First-principles data

amorphous InGaZnO_x (In/Ga/Zn molar ratio 1/1/2), Zn atom (bonded to 3 O; to 4 O without the defect; 2.91 Å from the defect) at an O vacancy holding two H (charge +2; as one H on metal and a hydroxyl; the missing O was bonded to 2 In and 2 Zn; nearest metals Zn at 1.8 Å, In at 2.1 Å, In at 2.4 Å, Zn at 3.0 Å and Ga at 3.4 Å) by r2SCAN meta-GGA (remark: such values missed their lab check; a learned potential made the glass) -> quadrupole coupling C_Q of ⁶⁷Zn 54.9 MHz, field-gradient asymmetry η 0.15
amorphous Ga-Zn oxide (Ga:Zn = 1:2), Zn atom (bonded to 4 O at 1.94 to 1.99 Å), defect-free, quenched sample 1 by HSE06 on r2SCAN geometries (remark: such values missed their lab check; a learned potential made the glass) -> quadrupole coupling C_Q of ⁶⁷Zn -12.9 MHz
a-InGaZnO4 (cooling rate 3 K/ps), Zn atom (bonded to 4 O; to 5 O without the defect; 3.64 Å from the defect) at interstitial H (charge -1; as a hydroxyl; nearest metals Ga at 2.6 Å, Ga at 2.6 Å, Zn at 3.1 Å, Zn at 3.1 Å and Zn at 3.2 Å) by HSE06 on r2SCAN geometries (remark: such values missed their lab check; a learned potential made the glass; metals trap two of the electrons, and in HSE06 such forms are almost never as stable as charge +1; includes a lasting rearrangement of the glass) -> quadrupole coupling C_Q of ⁶⁷Zn 33.2 MHz
amorphous InGaZnO_x (In/Ga/Zn molar ratio 3/2/1), Zn atom (bonded to 4 O at 1.92 to 2.16 Å), defect-free, quenched sample 1 by HSE06 on r2SCAN geometries (remark: such values missed their lab check; a learned potential made the glass) -> quadrupole coupling C_Q of ⁶⁷Zn 33.5 MHz
amorphous In-Ga-Zn oxide (In:Ga:Zn = 5:1:3), Zn atom (bonded to 3 O; to 4 O without the defect; 2.54 Å from the defect) at an O vacancy (charge +2; the missing O was bonded to 1 Ga and 2 Zn; nearest metals Zn at 2.4 Å, Zn at 2.5 Å, Ga at 2.7 Å, In at 2.9 Å and Ga at 3.4 Å) by HSE06 on r2SCAN geometries (remark: such values missed their lab check; a learned potential made the glass) -> quadrupole coupling C_Q of ⁶⁷Zn 58.1 MHz
a-InZnO (In:Zn = 1:5), Zn atom (bonded to 5 O; 2.63 Å from the defect) at interstitial H (charge -1; as a hydroxyl; nearest metals Zn at 2.4 Å, Zn at 2.5 Å, Zn at 2.5 Å, Zn at 2.5 Å and Zn at 2.6 Å) by HSE06 on r2SCAN geometries (remark: such values missed their lab check; a learned potential made the glass; it may ionize in a larger cell; metals trap two of the electrons, and in HSE06 such forms are almost never as stable as charge +1) -> quadrupole coupling C_Q of ⁶⁷Zn 13.9 MHz
a-InZnO (In:Zn = 1:2), Zn atom (bonded to 3 O; 2.83 Å from the defect) at an O vacancy holding one H (charge -1; as H on metal; the missing O was bonded to 1 In and 3 Zn; nearest metals In at 1.9 Å, Zn at 1.9 Å, Zn at 2.3 Å, Zn at 2.4 Å and Zn at 3.6 Å) by HSE06 on r2SCAN geometries (remark: such values missed their lab check; a learned potential made the glass; it may ionize in a larger cell; metals trap two of the electrons, and in HSE06 such forms are almost never as stable as charge +1) -> quadrupole coupling C_Q of ⁶⁷Zn 45.9 MHz
amorphous InGaZnO_x (In/Ga/Zn molar ratio 10/1/1), Zn atom (bonded to 4 O; 2.93 Å from the defect) at interstitial H (charge -1; as a hydroxyl; nearest metals In at 2.5 Å, In at 2.8 Å, In at 2.8 Å, Ga at 2.8 Å and Zn at 2.9 Å) by LAK on r2SCAN geometries (remark: such values missed their lab check; a learned potential made the glass; it may ionize in a larger cell; metals trap two of the electrons, and in HSE06 such forms are almost never as stable as charge +1; includes a lasting rearrangement of the glass) -> quadrupole coupling C_Q of ⁶⁷Zn -17.3 MHz